With r2SCAN+rVV10//rev-vdW-DF2, we obtain for Rh(acac)(CO)2 adsorbed on Rh(111) precovered with 10.2 Si per nm² (1.57 nm² cell, acac: acetylacetonate) (remark: the same calculation in rev-vdW-DF2 missed its lab check on clean surfaces; the slab's lower magnetic state isn't used) an adsorption energy (negative if bound) of -3.69 eV.